Formula & Space group & System & Functional & Remark & Result \\
\hline
ordered Ge$_{0.2}$Si$_{0.8}$C & Cm & - & DFT (PBE) & - & harmonic average of the effective mass of holes over crystal directions 0.469 m₀ \\
MnBi$_2$Te$_4$ & - & 2D sheet & DFT (PBEsol) & - & largest atomic spin magnetic moment 4.050 Bohr magnetons \\
LuPb2TaO6 & R3 & - & MS2 & doubtful: it includes the strain energy of another functional's geometry & enthalpy of formation -2.36 eV per atom \\
TiTa$_2$Nb$_2$N$_5$ & C2/m & -0.5% equibiaxial strain in (001) & DFT (PBE) & - & longest center-to-vertex distance in the N coordination polyhedron 2.306 Å; strain component in the direction normal to (001) 0.375 % \\